Calculated properties

C5H5Cl3Zr (P21/m), at p = 1.5 GPa by M06-2X => computed energy gap 7.05 eV
C4H5N3Se (P-1), at p = 4.5 GPa by HSE06+D3 => average volume per atom 9.1 Å³ per atom
HgCdSi2P4 (I-4) by GGA-PBEsol => formation energy from the elements -0.16 eV per atom
C4Cl6 (C2/m) by r2SCAN+D3(BJ) => density 1.698 g cm⁻³, average nearest-neighbour interatomic distance 1.600 Å, unit-cell edge length c 5.681 Å, mean radius of the first coordination shell around the chlorine site 1.786 Å